Computed values

Within DFT-HSE06, an O monovacancy neighboring a Sr substitutional on Zr in monoclinic ZrO2 (charge -1, spin 1/2, on the O site with 3 Zr at a mean 2.09 Å, about C1 symmetry, nucleus: Zr with 6 O at 2.00 to 2.28 Å, 3.59 Å from the atom with the most spin) (remark: hardly checked against measurements for such a metal; the orbital term is left out, and may be large; the isotropic part lacks core polarization) is found to have a Zr-91 spin-dipolar hyperfine constant A_dip (A∥ = A_iso + 2A_dip) of -13.4 MHz.

Mg on Hf's site next to a vacancy of O in HfZrO4 (Pc) (polar orthorhombic phase, Hf and Zr in alternate (001) planes, charge -1, spin 1/2, on the O site with 2 Hf and 1 Zr at a mean 2.11 Å, about C1 symmetry, nucleus: Zr with 7 O at 2.04 to 2.28 Å, 3.54 Å from the atom with the most spin) was studied in DFT-HSE06 (remark: the isotropic part lacks core polarization), where its Zr-91 spin-dipolar hyperfine constant A_dip (A∥ = A_iso + 2A_dip) equals -0.61 MHz.

A Zr substitutional on Si neighboring a C substitutional on Si in α-quartz SiO2 (P3221, trigonal) (charge +1, spin 1/2, about C1 symmetry, nucleus: Zr with 4 O at 1.90 to 2.07 Å, part of the defect, 2.98 Å from the atom with the most spin) was studied in DD-PBE0 on HSE06 geometries (remark: the isotropic part lacks core polarization), where its Zr-91 spin-dipolar hyperfine constant A_dip (A∥ = A_iso + 2A_dip) equals -0.08 MHz.